wurtzite AlN (P63mc), Co on Al's site, charge 0, spin 2, about Cs symmetry, nucleus: Al with 4 N at 1.89 to 1.90 Å, 3.11 Å from the atom with the most spin, mean of 2 alike by DD-PBE0 on HSE06 geometries (remark: the sign means little, as η is near 1) -> quadrupole coupling eQVzz/h of ²⁷Al 1.33 MHz
sapphire (Al2O3), Zn–Si complex (Zn_Al–Si_Al), charge -1, spin 1/2, about C1 symmetry, nucleus: Al with 6 O at 1.84 to 1.97 Å, 3.37 Å from the atom with the most spin by DD-PBE0 on HSE06 geometries (remark: this charge is never the stable one) -> quadrupole coupling eQVzz/h of ²⁷Al 2.65 MHz, net spin on the atom (in its Voronoi cell) 0.005 electrons